Computed values

r2SCAN meta-GGA gives the calcium palladium gallium germanide Ca2Pd4Ga3Ge [P-4m2] a cell volume per atom of 18.8 A^3/atom. r2SCAN meta-GGA gives CaLaCuSn [F-43m] a cell volume per atom of 27.0 A^3/atom. r2SCAN meta-GGA gives the tantalum molybdenum boride Ta2MoB6 [P6/mmm] a cell volume per atom of 9.0 A^3/atom. r2SCAN meta-GGA predicts that Pm2Sm3PuN6 [C2/m] has a cell volume per atom of 16.1 A^3/atom.